With r2SCAN meta-GGA, we obtain for platinum digermanide [Fm-3m, No. 225] a minimum directional plasma frequency of 6.27 eV, a largest principal plasma frequency of 6.27 eV, a plasma energy along the a direction of 6.27 eV, a plasma frequency ωp along b of 6.27 eV, a plasma frequency ωp along c of 6.27 eV and an rms Fermi velocity of 8.62 10⁵ m/s.

With r2SCAN meta-GGA, we obtain for Ta3C2 [R-3c] a minimum directional plasma frequency of 3.33 eV, a largest principal plasma frequency of 4.90 eV, a plasma energy along the a direction of 3.33 eV, a plasma frequency ωp along b of 3.33 eV, a plasma frequency ωp along c of 4.90 eV and an rms Fermi velocity of 3.82 10⁵ m/s.

With r2SCAN meta-GGA, we obtain for Na3C2As [R-3m, No. 166] a minimum directional plasma frequency of 0.14 eV, a largest principal plasma frequency of 1.98 eV, a plasma energy along the a direction of 1.98 eV, a plasma frequency ωp along b of 1.98 eV, a plasma frequency ωp along c of 0.14 eV and an rms Fermi velocity of 2.93 10⁵ m/s.

Calculations on GaCo4Fe3 [Im-3m, No. 229] with r2SCAN meta-GGA yield a minimum directional plasma frequency of 5.20 eV, a largest principal plasma frequency of 5.20 eV, a plasma energy along the a direction of 5.20 eV, a plasma frequency ωp along b of 5.20 eV, a plasma frequency ωp along c of 5.20 eV and an rms Fermi velocity of 8.21 10⁵ m/s.

With r2SCAN meta-GGA, we obtain for nickel ditelluride [Pnnm, No. 58] a minimum directional plasma frequency of 4.00 eV, a largest principal plasma frequency of 4.71 eV, a plasma energy along the a direction of 4.00 eV, a plasma frequency ωp along b of 4.71 eV, a plasma frequency ωp along c of 4.34 eV and an rms Fermi velocity of 5.44 10⁵ m/s.

With r2SCAN meta-GGA, we obtain for Na4B3C21 [Amm2, No. 38] a minimum directional plasma frequency of 0.04 eV, a largest principal plasma frequency of 3.59 eV, a plasma energy along the a direction of 0.04 eV, a plasma frequency ωp along b of 3.59 eV, a plasma frequency ωp along c of 3.53 eV and an rms Fermi velocity of 6.26 10⁵ m/s.

With r2SCAN meta-GGA, we obtain for Ir4NdCsSi4 [P4/mmm, No. 123] a minimum directional plasma frequency of 1.42 eV, a largest principal plasma frequency of 3.49 eV, a plasma energy along the a direction of 3.49 eV, a plasma frequency ωp along b of 3.49 eV, a plasma frequency ωp along c of 1.42 eV and an rms Fermi velocity of 4.19 10⁵ m/s.

With r2SCAN meta-GGA, we obtain for TaW3N6 [Pmn21] a minimum directional plasma frequency of 0.28 eV, a largest principal plasma frequency of 3.67 eV, a plasma energy along the a direction of 3.67 eV, a plasma frequency ωp along b of 0.29 eV, a plasma frequency ωp along c of 0.28 eV and an rms Fermi velocity of 6.06 10⁵ m/s.